{"compound": "Cd₂RhMg₃", "space_group": "P4/mmm, tetragonal", "method": "HSE", "calculated energy band gap [eV]": 0.00}
{"compound": "AlBAs₂", "space_group": "P-4m2, tetragonal", "system": "uniaxial strain ∥ [001]: -1.6%", "method": "HSE", "calculated energy band gap [eV]": 1.35}